First-principles data

B3LYP-D4/C-PCM run on second transition state in the aqueous cleavage of the Si-O bond of SiF3-OSO2OH (a cluster model of SiO2 in sulfuric acid) by water, 3 further explicit waters, in pure water, associative path; at this point: H transfer finished: Si-O distance (bond to the leaving group) = 1.687 Å, magnitude of the imaginary frequency = 278 cm-1
HSE run on cubic diamond (carbon), S at a substitutional site (S_C), in its lowest form at each charge finished: change in formation energy at a hydrostatic volume change of -1.5% (charge 0) = 366 meV, change in formation energy at a hydrostatic volume change of +1.5% (charge 0) = -358 meV, change in formation energy at -2% biaxial strain in the (001) plane in the most favourable orientation (charge 0) = 554 meV, change in formation energy at +2% biaxial strain in the (001) plane in the most favourable orientation (charge 0) = -1425 meV, change in formation energy at -1% strain under uniaxial stress along [110] in the most favourable orientation (charge 0) = 124 meV, change in formation energy at +1% strain under uniaxial stress along [110] in the most favourable orientation (charge 0) = -589 meV